[DFT-r2SCAN] Ni2Si (Pnma), interstitial Cl, under 1 bar of Cl2, if no compound forms (remark: not checked against measurements; the small cell strains the interstitial, raising its energy): common logarithm of the equilibrium Cl-to-host atom ratio in solid solution at 100 °C = -86.8, common logarithm of the equilibrium Cl-to-host atom ratio in solid solution at 400 °C = -50.4, common logarithm of the equilibrium Cl-to-host atom ratio in solid solution at 800 °C = -33.5